Computed values

We ran r²SCAN+rVV10 on the reaction Si-N + NH3 → Si-NH2 + H-N of one molecule with one Si-N bond in a-SiBCN containing 8 at.% H (Si28B24N54C8H10 cell) (at one 1.84 Å bond picked for a low transition state and for a low product, with the attacked Si bonded to 4 N, and the leaving N to 3 Si at angles of 108° and 129° to the bond, at the transition state) (remark: the glass is a bond-switching model) and found that its Bader charge on Si at the site of attack is 3.06 e, its AIM charge on the departing nitrogen atom is -2.21 e, its Bader effective charge of the N atom originating from the molecule is -1.46 e and its Bader charge on the transferred H atom is 0.52 e.
When the reaction Si-Si + H2O → Si-OH + H-Si of one molecule with one Si-Si bond in hydrogenated amorphous silicon carbide (SiC:H) with 42% H (modelled as Si40C44H60) (at one 2.31 Å bond picked as typical, with the attacked Si bonded to 1 H, 2 C and 1 Si, and the leaving Si to 2 C and 2 Si at angles of 103°, 113° and 114° to the bond, with the molecule beside it, before it reacts) is calculated with r²SCAN+rVV10 (remark: the glass is a bond-switching model), the Bader charge on Si at the site of attack is 2.13 e, the AIM charge on the departing silicon atom is 1.51 e, the Bader effective charge of the O atom originating from the molecule is -1.25 e and the Bader charge on the transferred H atom is 0.61 e.
When the reaction Si-O + NH3 → Si-NH2 + H-O of one molecule with one Si-O bond in borophosphosilicate glass with three B and two P to 14 Si (modelled as Si28B6P4O75) (at one 1.61 Å bond picked as typical, with the attacked Si bonded to 4 O, and the leaving O to 2 Si at an angle of 139° to the bond, before the molecule comes) is calculated with r²SCAN+rVV10 (remark: the glass is a bond-switching model), the Bader charge on Si at the site of attack is 3.27 e and the AIM charge on the departing oxygen atom is -1.62 e.
We ran r²SCAN+rVV10 on the reaction Si-H + H2O → Si-OH + H2 of one molecule with one Si-H bond in non-crystalline SiCN hydrogenated to 21 at.% H (cell formula Si46N32C26H28) (at one 1.49 Å bond picked as typical, with the attacked Si bonded to 1 H, 1 N and 2 C, and the leaving H to 1 Si, at the transition state) (remark: the glass is a bond-switching model) and found that its Bader charge on Si at the site of attack is 2.82 e, its AIM charge on the departing hydrogen atom is -0.57 e, its Bader effective charge of the O atom originating from the molecule is -1.37 e and its Bader charge on the transferred H atom is 0.51 e.
When the reaction Si-O + H2 → Si-H + H-O of one molecule with one Si-O bond in a-SiOCN containing 11 at.% H (Si40O40N18C10H14 cell) (at one 1.66 Å bond picked for a low product, with the attacked Si bonded to 2 O, 1 N and 1 C, and the leaving O to 2 Si at an angle of 172° to the bond, with the molecule beside it, before it reacts) is calculated with r²SCAN+rVV10 (remark: the glass is a bond-switching model), the Bader charge on Si at the site of attack is 3.08 e, the AIM charge on the departing oxygen atom is -1.64 e, the AIM charge on the attacking hydrogen atom from the reactant molecule is 0.01 e and the Bader charge on the transferred H atom is -0.01 e.
When the reaction Si-CH3 + HF → Si-F + CH4 of one molecule with one Si-CH3 bond in non-crystalline SiCN hydrogenated to 39 at.% H (cell formula Si36N22C28H54) (at one 1.87 Å bond picked as typical, with the attacked Si bonded to 1 H and 3 C, and the leaving C to 3 H and 1 Si at angles of 105°, 113° and 114° to the bond, in the product) is calculated with r²SCAN+rVV10 (remark: the glass is a bond-switching model), the Bader charge on Si at the site of attack is 2.88 e and the Bader effective charge of the F atom originating from the molecule is -0.87 e.
When the reaction Si-O + H2 → Si-H + H-O of one molecule with one Si-O bond in amorphous Si2N2O (at one 1.65 Å bond picked as typical, with the attacked Si bonded to 1 O and 3 N, and the leaving O to 2 Si at an angle of 115° to the bond, in the product) is calculated with r²SCAN+rVV10 (remark: a learned potential made the glass; other bonds change too), the Bader charge on Si at the site of attack is 3.00 e, the AIM charge on the departing oxygen atom is -1.54 e, the AIM charge on the attacking hydrogen atom from the reactant molecule is -0.66 e and the Bader charge on the transferred H atom is 0.61 e.
When the reaction Si-O + H2O → Si-OH + H-O of one molecule with one Si-O bond in methyl-terminated OSG (SiCOH) with Me/Si = 1.0 (Si22C22O33H66 cell) (one representative Si–O–Si bridge (angle 148°, bond to be broken 1.63 Å), attacked Si linked to 3 O and 1 C, leaving O to 2 Si, molecule alongside but not yet reacted) is calculated with r²SCAN+rVV10 (remark: the glass is a bond-switching model), the Bader charge on Si at the site of attack is 3.15 e, the AIM charge on the departing oxygen atom is -1.65 e, the Bader effective charge of the O atom originating from the molecule is -1.26 e and the Bader charge on the transferred H atom is 0.60 e.
We ran r²SCAN+rVV10 on the reaction Si-O + HF → Si-F + H-O of one molecule with one Si-O bond in amorphous SiOC (9 at.% C, no H, modeled as Si42C10O64) (at one 1.68 Å bond picked for a low product, with the attacked Si bonded to 3 O and 1 C, and the leaving O to 2 Si at an angle of 125° to the bond, in the product) (remark: the glass is a bond-switching model) and found that its Bader charge on Si at the site of attack is 3.16 e, its AIM charge on the departing oxygen atom is -1.46 e, its Bader effective charge of the F atom originating from the molecule is -0.85 e and its Bader charge on the transferred H atom is 0.66 e.
We ran r²SCAN+rVV10 on the reaction Si-O + H2S → Si-SH + H-O of one molecule with one Si-O bond in organosilicate glass (SiCOH) with two methyl groups to three Si (modelled as Si27C18O45H54) (at one 1.63 Å bond picked as typical, with the attacked Si bonded to 3 O and 1 C, and the leaving O to 2 Si at an angle of 148° to the bond, at the transition state) (remark: the glass is a bond-switching model) and found that its Bader charge on Si at the site of attack is 3.00 e, its AIM charge on the departing oxygen atom is -1.53 e, its Bader effective charge of the S atom originating from the molecule is -0.51 e and its Bader charge on the transferred H atom is 0.59 e.
When the reaction Si-Si + NH3 → Si-NH2 + H-Si of one molecule with one Si-Si bond in hydrogenated amorphous Si network (H12Si108) in which 10% of the atoms are H (at one 2.33 Å bond picked as typical, with the attacked Si bonded to 4 Si, and the leaving Si to 4 Si at angles of 98°, 99° and 102° to the bond, before the molecule comes) is calculated with r²SCAN+rVV10 (remark: a learned potential made the glass), the Bader charge on Si at the site of attack is -0.01 e and the AIM charge on the departing silicon atom is 0.17 e.
When the reaction Si-N + NH3 → Si-NH2 + H-N of one molecule with one Si-N bond in silicon-rich amorphous SiN:H network in which H makes up 13% of the atoms (Si52N56H16 cell) (at one 1.83 Å bond picked for a low product, with the attacked Si bonded to 3 N and 1 Si, and the leaving N to 3 Si at angles of 114° and 125° to the bond, before the molecule comes) is calculated with r²SCAN+rVV10 (remark: the glass is a bond-switching model), the Bader charge on Si at the site of attack is 1.92 e and the AIM charge on the departing nitrogen atom is -2.24 e.